Computed values

| formula | system | theory | remark | decadic logarithm of the reactive sticking coefficient at 300 °C in the absence of blocking by the layer |
|---|---|---|---|---|
| reaction Ru(CH3)Cp(CO)2* → Ru(CH3)Cp(CO)* + CO* on Ru(0001) precovered with 7.5 CO per nm² | supercell area of 1.59 nm² | harmonic transition-state theory on RPBE//rev-vdW-DF2 | may be too fast, as any rise to the separated fragments isn't counted | -21.9 |